{"compound": "a-InGaZnO4 obtained at a quenching rate of 3 K ps⁻¹", "system": "O atom (bonded to 1 In, 1 Ga and 1 Zn; 2.49 Å from the defect) at an O vacancy (charge +2; the missing O was bonded to 1 In, 1 Ga and 2 Zn; nearest metals Zn at 2.2 Å, In at 2.5 Å, Ga at 2.7 Å, Zn at 3.0 Å and In at 3.5 Å)", "method": "r2SCAN", "remark": "such values missed their lab check; a learned potential made the glass; includes a lasting rearrangement of the glass", "oxygen-17 quadrupolar coupling C_Q [MHz]": 5.39, "quadrupolar asymmetry": 0.28}
{"compound": "amorphous indium gallium zinc oxide with an atomic ratio of In:Ga:Zn = 3:1:2", "system": "O atom (bonded to 1 In and 3 Zn; 3.71 Å from the defect) at an O vacancy (charge 0; the missing O was bonded to 2 In and 1 Ga; nearest metals Ga at 1.5 Å, In at 1.8 Å, In at 2.5 Å, Ga at 3.4 Å and Zn at 3.5 Å)", "method": "HSE06 on r2SCAN geometries", "remark": "such values missed their lab check; a learned potential made the glass", "oxygen-17 quadrupolar coupling C_Q [MHz]": 2.92}
{"compound": "amorphous indium gallium zinc oxide with an atomic ratio of In:Ga:Zn = 5:1:6", "system": "O atom (bonded to 1 In and 3 Zn; 3.73 Å from the defect) at interstitial H (charge -1; as a hydroxyl; nearest metals Zn at 2.4 Å, Ga at 2.5 Å, Zn at 2.6 Å, In at 2.8 Å and In at 3.0 Å)", "method": "r2SCAN", "remark": "such values missed their lab check; a learned potential made the glass; it may ionize in a larger cell; metals trap two of the electrons, and in HSE06 such forms are almost never as stable as charge +1; the sign means little, as η is near 1", "oxygen-17 quadrupolar coupling C_Q [MHz]": -2.60, "quadrupolar asymmetry": 0.90}
{"compound": "amorphous indium gallium zinc oxide with an atomic ratio of In:Ga:Zn = 10:1:1", "system": "O atom (neighbours In at 2.10 Å (which has 4 O), In at 2.15 Å (6 O), In at 2.26 Å (6 O), In at 2.39 Å (4 O); 2.53 Å from the defect) at interstitial H (charge -1; as H on metal; nearest metals In at 1.8 Å, In at 2.7 Å, In at 2.7 Å, In at 3.1 Å and In at 3.1 Å)", "method": "HSE06 on r2SCAN geometries", "remark": "such values missed their lab check; a learned potential made the glass; usually not the lowest form at this charge", "oxygen-17 quadrupolar coupling C_Q [MHz]": 2.27, "quadrupolar asymmetry": 0.43}
{"compound": "amorphous indium gallium zinc oxide with an atomic ratio of In:Ga:Zn = 1:1:2", "system": "O atom (bonded to 1 In and 3 Zn; 3.75 Å from the defect) at an O vacancy holding one H (charge +1; as H on metal; the missing O was bonded to 1 In and 2 Zn; nearest metals Zn at 1.8 Å, Zn at 1.9 Å, In at 2.8 Å, Zn at 2.8 Å and Zn at 3.3 Å)", "method": "r2SCAN", "remark": "such values missed their lab check; a learned potential made the glass", "oxygen-17 quadrupolar coupling C_Q [MHz]": -2.64, "quadrupolar asymmetry": 0.71}
{"compound": "amorphous indium gallium zinc oxide with an atomic ratio of In:Ga:Zn = 4:2:3", "system": "O atom (bonded to 1 In, 1 Ga and 1 Zn; 3.34 Å from the defect) at an O vacancy (charge 0; the missing O was bonded to 1 In, 1 Ga and 2 Zn; nearest metals Ga at 1.7 Å, Zn at 1.9 Å, Zn at 2.0 Å, In at 2.9 Å and Ga at 3.2 Å)", "method": "LAK on r2SCAN geometries", "remark": "such values missed their lab check; a learned potential made the glass", "oxygen-17 quadrupolar coupling C_Q [MHz]": 5.22}
{"compound": "a-Ga2O3", "system": "O atom (bonded to 3 Ga; 3.27 Å from the defect) at an O vacancy (charge 0; the missing O was bonded to 3 Ga; nearest metals Ga at 1.5 Å, Ga at 1.6 Å, Ga at 2.2 Å, Ga at 3.4 Å and Ga at 3.5 Å)", "method": "HSE06 on r2SCAN geometries", "remark": "such values missed their lab check; a learned potential made the glass", "oxygen-17 quadrupolar coupling C_Q [MHz]": 4.85}
{"compound": "amorphous InGaO_x (In/Ga = 1/1)", "system": "O atom (bonded to 3 In; to 3 In and 1 Ga without the defect; 2.32 Å from the defect) at an O vacancy holding one H (charge +1; as H on metal; the missing O was bonded to 2 In and 2 Ga; nearest metals In at 2.2 Å, Ga at 2.4 Å, Ga at 2.4 Å, In at 2.8 Å and Ga at 3.4 Å)", "method": "LAK on r2SCAN geometries", "remark": "such values missed their lab check; a learned potential made the glass; the sign means little, as η is near 1", "oxygen-17 quadrupolar coupling C_Q [MHz]": 4.34}
{"compound": "amorphous indium gallium zinc oxide with an atomic ratio of In:Ga:Zn = 2:1:2", "system": "O atom (bonded to 2 In, 1 Ga and 1 Zn; 3.87 Å from the defect) at an O vacancy holding one H (charge +1; as H on metal; the missing O was bonded to 3 In and 1 Ga; nearest metals Ga at 1.9 Å, In at 2.2 Å, In at 2.4 Å, In at 2.5 Å and Ga at 3.4 Å)", "method": "r2SCAN", "remark": "such values missed their lab check; a learned potential made the glass", "oxygen-17 quadrupolar coupling C_Q [MHz]": 0.90, "quadrupolar asymmetry": 0.81}
{"compound": "amorphous indium gallium zinc oxide with an atomic ratio of In:Ga:Zn = 1:3:6", "system": "O atom (bonded to 1 Ga and 3 Zn; 2.83 Å from the defect) at interstitial H (charge -1; as H on metal; nearest metals Ga at 1.6 Å, Ga at 2.3 Å, Zn at 2.6 Å, Zn at 3.1 Å and Zn at 3.3 Å)", "method": "r2SCAN", "remark": "such values missed their lab check; a learned potential made the glass; usually not the lowest form at this charge; the sign means little, as η is near 1", "oxygen-17 quadrupolar coupling C_Q [MHz]": -1.76, "quadrupolar asymmetry": 0.90}
{"compound": "amorphous In-Ga-Zn oxide (In:Ga:Zn = 4:1:1)", "system": "O atom (bonded to 2 In and 2 Zn at 2.04 to 2.28 Å), defect-free, quenched sample 1", "method": "r2SCAN with semicore states", "remark": "such values missed their lab check; a learned potential made the glass", "oxygen-17 quadrupolar coupling C_Q [MHz]": 1.76}
{"compound": "amorphous indium gallium zinc oxide with an atomic ratio of In:Ga:Zn = 3:1:1", "system": "O atom (bonded to 2 In, 1 Ga and 1 Zn; 3.84 Å from the defect) at an O vacancy holding one H (charge +1; as H on metal; the missing O was bonded to 2 In and 1 Zn; nearest metals In at 1.9 Å, In at 2.2 Å, Zn at 3.0 Å, Ga at 3.2 Å and In at 3.7 Å)", "method": "LAK on r2SCAN geometries", "remark": "such values missed their lab check; a learned potential made the glass; includes a lasting rearrangement of the glass", "oxygen-17 quadrupolar coupling C_Q [MHz]": -3.61}